Computed values

compound; space group; case; method; remark; result
intermetallic Co₂Ni₃; Immm, orthorhombic; -; LDA; -; "density of states within about 0.2 eV of the Fermi level 1.232 states/eV per atom; spin polarisation near the Fermi level -72.24 %; largest spin moment on one atom 1.601 μB"
Cu3Au-type Cu₃Pt (111); -; thickness t = 6.5 Å; RPBE; doubtful; density of states within about 0.2 eV of the Fermi level 0.346 states/eV per atom
Pt; Fm-3m; -; PBEsol; -; "density of states within about 0.2 eV of the Fermi level 1.705 states/eV per atom; mean Fermi velocity 4.520 10⁵ m/s"
Al; Fm-3m; (110) surface, 5.7 Å film; PBEsol; doubtful; density of states within about 0.2 eV of the Fermi level 0.261 states/eV per atom
ordered In₀.₅Ga₀.₅Te (112̄0); R3̄m, rhombohedral; thickness t = 8.4 Å; PBE; -; density of states within about 0.2 eV of the Fermi level 0.383 states/eV per atom
intermetallic TaW₂Mo (010); Cmm2, orthorhombic; thickness t = 11.3 Å; LDA; -; density of states within about 0.2 eV of the Fermi level 0.685 states/eV per atom
B2 CoFe (110); -; thickness t = 12.1 Å; r²SCAN; -; "density of states within about 0.2 eV of the Fermi level 0.374 states/eV per atom; spin polarisation near the Fermi level -36.31 %; largest spin moment on one atom 3.106 μB"
hcp yttrium (101̄0); -; thickness t = 15.6 Å; LDA; -; density of states within about 0.2 eV of the Fermi level 2.010 states/eV per atom
intermetallic NiZnSn₂; -; (101̄0)-oriented film, thickness ≈ 7 Å; vdW-DF-C09; -; density of states within about 0.2 eV of the Fermi level 0.617 states/eV per atom
LaCu2In; Fm-3m; (110) surface, 4.8 Å film; PBEsol; -; density of states within about 0.2 eV of the Fermi level 0.661 states/eV per atom
platinum nickel silicide (PtNiSi₂); P4mm, tetragonal; (110) face, thickness t = 4.6 Å; PBEsol; doubtful: the cells may differ in a second way, such as a distortion that only some of them made, so their differences needn't come from the stated change; density of states within about 0.2 eV of the Fermi level 0.245 states/eV per atom
tin platinum selenide (SnPtSe₄); C2/m, monoclinic; -; LDA; -; density of states within about 0.2 eV of the Fermi level 0.154 states/eV per atom